Computed values

* a-HfO₂ (6.7 OH/nm²), (cyclopentadienyl)tris(dimethylamido)zirconium adsorbed on a full inhibitor layer of butanethiol (bound by BuSH + OH* → C4H9S* + H2O; 3.3 per nm²), lateral cell area: 1.19 nm²: rev-vdW-DF2//r2SCAN+rVV10 (remark: not checked against measurements; one patch of a glass that a learned potential made) ΔE_ads for the molecularly adsorbed state (negative = stable) -0.68 eV